{"formula": "TlY3O6", "sg": "#148", "xc": "HSE06", "smallest HSE06 direct gap between the first and second conduction bands near the band edge (up to 5 eV) [eV]": 1.38}
{"formula": "α-rubidium azide", "xc": "HSEsol", "formation energy from the elements [eV/atom]": -0.12, "experiment": "formation enthalpy -0.42 kJ/mol (298 K)"}
{"formula": "Sr2Ca2NF5", "sg": "#71", "xc": "HSE06", "theoretical direct band gap [eV]": 3.27}
{"formula": "In4Se3S2", "sg": "#12", "xc": "r2SCAN+rVV10", "weighted surface energy of the Wulff shape [J/m²]": 0.34, "relative area of the most exposed facet family in the Wulff construction [%]": 25, "equilibrium morphology flatness": 1.13, "elongation of the equilibrium crystal habit": 1.215, "equilibrium crystal shape (ECS) sphericity Ψ": 0.90, "5 nm particle formation energy [eV/atom]": -0.536}
{"formula": "W2MnB2", "sg": "#127", "case": "(100)-oriented surface", "xc": "r2SCAN", "surface energy σ [J/m²]": 3.27}
{"formula": "LiSr2O2Cl", "sg": "#166", "xc": "r2SCAN", "magnetic moment per atom [μ_B/atom]": 0.00}
{"formula": "Nb2Se2S", "sg": "#11", "xc": "r2SCAN+D4", "magnetic moment per atom [μ_B/atom]": 0.00}
{"formula": "Ca2Ge3O8", "sg": "#12", "xc": "r2SCAN", "volumetric mass density [g/cc]": 4.68, "decomposition energy ΔEd (compound minus competing phases) [meV/atom]": 18, "cohesive energy [eV/atom]": 5.33}